Calculated properties

Q: What does r2SCAN+rVV10 with HSE06 band edges give for La(111) on YF3(010) (β-YF3 structure)?
A: The electron barrier is 2.50 eV.

Q: What does r2SCAN+rVV10 with HSE06 band edges give for PtCoO2(01-12) (R-3m) on TiO2(100) (P42/mnm) (remark: this method failed a lab check: a barrier's change between two metals on one substrate)?
A: The electron barrier is 0.50 eV and the hole barrier is 2.88 eV.

Task: estimate the r2SCAN with HSE06 band edges result for ScAl3 on an AlN(0001) substrate (remark: this method failed its lab check).
Answer: electron barrier 2.24 eV and hole barrier 3.37 eV

Q: What does DFT-HSE06 give for S impurity on the N site at the Pt(001)/GaN(0001) interface (1.42×10¹⁴ per cm²) (remark: the cell has a built-in field; a lone dopant may differ; an idealized interface; the same calculation in r2SCAN failed its lab check on Si and Ge)?
A: The electron barrier is 1.81 eV and the hole barrier is 1.39 eV.